Q: What does RPBE give for Mn3AuZn2 (#65)?
A: The density of states N(E) averaged over approximately EF ± 0.2 eV is 0.795 states/eV per atom, the spin polarization near the Fermi level is -65.02 % and the largest single-site spin moment (m_max) is 3.339 μB.

Q: What does DFT (PBEsol) give for a 2D form of W2MoS3Se3 (uniaxially strained in-plane by +3.6%, normal to a shortest lattice vector) (remark: doubtful)?
A: The ionisation energy is 5.42 eV.

Task: estimate the DFT (PBE) result for HfV3Si4 (#25) (biaxial ε∥ = -1%, (100) plane).
Answer: cell parameter a 3.210 Å, lattice parameter b 7.792 Å, lattice parameter c 4.599 Å, crystallographic density Dx 6.405 g/cm^3, mean nearest-neighbour distance 2.546 Å and distance from vanadium to the closest atom in its first coordination shell 2.498 Å

Task: estimate the PBE+D3 result for Ga6AlSb3As4 (#160).
Answer: volume 26.0 Å3/atom

Task: estimate the PBEsol+U result for NiBi2HfO6 (#146).
Answer: volume 13.1 Å3/atom

Experimentally, unstrained BaTiO3 (Pm-3m) has a band gap of 3.41 eV (thermal gap from high-temperature equilibrium conductivity (above 600 C), conductivity minimum vs PO2).
Q: What does DFT (r2SCAN) give for cubic BaTiO3 (#221) (under uniaxial strain of -0.8% in the [110] direction)?
A: The calculated band gap Eg is 2.15 eV.

Q: What does SevenNet-0 (machine-learned potential) give for Nb2Se5 (#139)?
A: The volume is 40.9 Å3/atom.

Task: estimate the DFT (PBE) result for NbTi3C4 (#166) (biaxial ε∥ = +1%, (0001) plane).
Answer: density of states N(E) averaged over approximately EF ± 0.2 eV 0.243 states/eV per atom

Experiment gives TiO2 (rutile, P42/mnm) a Poisson's ratio of 0.278 (single crystal, 298 K, Hill average from single-crystal constants, ultrasonic pulse), a longitudinal speed of sound of 9.27 km/s (polycrystal), a transverse speed of sound of 5.137 km/s (single crystal, 298 K, Hill average from single-crystal constants, ultrasonic pulse) and a Debye temperature of 778.1 K (298 K, from elastic constants, Hill average of single-crystal elastic constants, resonance).
Task: estimate the DFT (PBEsol) result for TiO2 (#180).
Answer: second-order elastic constant C33 107.4 GPa, second-order elastic constant C44 8.16 GPa, Poisson's ratio (Voigt–Reuss–Hill average) 0.421, polycrystalline P-wave velocity 6.573 km/s, transverse wave speed cT in a polycrystalline solid 2.423 km/s and Debye characteristic temperature from elastic data 303.6 K

Task: estimate the AM05 result for Hf2S (#194) (biaxial ε∥ = -0.5%, (11-20) plane).
Answer: density of states N(E) averaged over approximately EF ± 0.2 eV 0.432 states/eV per atom

Task: estimate the DFT (r2SCAN) result for Cd2Zn4S3Te3 (#8) (biaxial ε∥ = +3%, (001) plane).
Answer: cell parameter a 14.26 Å, lattice parameter b 4.306 Å, lattice parameter c 11.45 Å, crystallographic density Dx 5.057 g/cm^3, mean nearest-neighbour distance 2.478 Å and distance from tellurium to the closest atom in its first coordination shell 2.614 Å

Q: What does DFT (PBEsol) give for Na2H3 (#167)?
A: The volume is 13.2 Å3/atom.